First-principles data

| Compound | Symmetry | Case | Functional | Remark | Result |
|---|---|---|---|---|---|
| Ti2TaAl3 | Pmmm, orthorhombic | +1% equibiaxial strain in (100) | GGA-PBE | - | D(E) averaged from about 0.2 eV below to about 0.2 eV above E_F 0.644 states/eV per atom; E_strain 3.063 meV atom⁻¹; ⟨σ_∥⟩ (tension positive) 2.675 GPa |
| ZrTa2TiSi4 | Pmm2, orthorhombic | - | GGA-PBEsol | doubtful: the k-mesh, or the interpolation on it, may be too coarse | D(E) averaged from about 0.2 eV below to about 0.2 eV above E_F 0.478 states/eV per atom |
| NbP | F-43m, cubic | - | r²SCAN | - | D(E) averaged from about 0.2 eV below to about 0.2 eV above E_F 1.033 states/eV per atom; average v_F 3.118 10⁵ m/s; total energy with respect to the I41md structure 933.5 meV atom⁻¹ |
| TiSe2 | - | sheet | r²SCAN | - | D(E) averaged from about 0.2 eV below to about 0.2 eV above E_F 0.249 states/eV per atom |